Computed values

Li₁₃Cu₄MgAl₁₅Se₇S₂₅ in P1 by r2SCAN meta-GGA => total magnetic moment per atom 0.0 Bohr magnetons per atom